{"formula": "Li₃CeAs₂ (lithium cerium arsenide)", "sg": "P3̄m1, No. 164", "xc": "DFT-r2SCAN", "energy above hull [meV/atom]": 0.0, "cohesive energy [eV/atom]": 3.56, "density [g/cm³]": 4.56}
{"formula": "NaAgCl₂ (sodium silver chloride)", "sg": "R3̄m, No. 166", "xc": "DFT-r2SCAN", "energy above hull [meV/atom]": 8, "cohesive energy [eV/atom]": 3.00, "density [g/cm³]": 3.86}
{"formula": "Cd1 Cl1 Se1 Tl1", "sg": "P3m1, No. 156", "xc": "r2SCAN+rVV10", "energy above hull [meV/atom]": 74, "cohesive energy [eV/atom]": 2.82, "density [g/cm³]": 5.90, "formation energy with spin-orbit coupling [eV/atom]": -0.854}
{"formula": "C₁₃H₁₃NO₃", "sg": "P1̄, No. 2", "xc": "r2SCAN+rVV10", "energy above hull [meV/atom]": 172, "cohesive energy [eV/atom]": 5.04, "density [g/cm³]": 1.46}